- ordered Mg₀.₃₇₅Zn₀.₆₂₅O (Imm2), under biaxial strain of +1.5% in the (010) plane: PBE mean electron effective mass 0.25 electron masses
- ordered Zr₀.₂₅Hf₀.₇₅N (C2/m): PBEsol density 12.32 g/cm³, mean distance to the nearest neighbour 2.244 Å, lattice constant a 10.59 Å, lattice constant b 3.191 Å, lattice constant c 5.534 Å, β of the conventional cell 100.1 °
- monoclinic CoGe (C2/m): PET-OMat-S (machine-learned potential) volume 13.4 Å³ per atom
- PbSnSe₂ (R3̄m), uniaxially strained by +3.6% along [112̄0]: r2SCAN+rVV10 energy relative to the unstrained cell 6.533 meV/atom, uniaxial stress, positive in tension 2.102 GPa
- HfW₂MoN₄ (P3̄m1), under biaxial strain of +1.5% in the (101̄0) plane: PBE volume 10.8 Å³ per atom
- ordered In₀.₅Ga₀.₅Se (R3m), under biaxial strain of +1% in the (0001) plane: PET-OMat-S+D3(BJ) (machine-learned potential) lowest optical phonon at the zone centre (negative if imaginary) 40.44 cm⁻¹
- CsSnIBr2 (P4/mmm), -2% uniaxial strain along [110]: PBEsol volume 41.0 Å³ per atom
- V₂MoO₆ (P4₂/mnm): PBEsol formation energy -2.30 eV per atom